MnFeCoNi [F-43m], (110) surface | r2SCAN meta-GGA | E_vac − E_F 4.85 eV
(0001) GdHg5 surface [P-62m, no. 189] | r2SCAN meta-GGA | E_vac − E_F 3.92 eV